(101)-oriented PtCoSi4 surface (P4/mmm), 6.4 Å thick by PBE => work function 4.88 eV